formula & symmetry & system & method & density of states within about 0.2 eV of the Fermi energy [states/eV per atom] \\
\hline
HfPt6Ga & P4/mmm & - & rev-vdW-DF2 & 0.538 \\
W2Ta & Cmcm & constrained to the W2Mo lattice & LAK & 0.403 \\